crystal & system & functional & remark & free-surface segregation energy from a substitutional site in bulk Cu (negative if bound) (solute left where the cleavage finds it) [eV] \\
\hline
Mn at the Σ9 (114)[1-10] symmetric tilt grain boundary in fcc Cu & one solute atom per 1.08 nm² & r2SCAN meta-GGA & not checked against measurements & -0.21 \\